HSE run on Zn3WO6 in R-3 finished: average volume per atom = 11 Å3/atom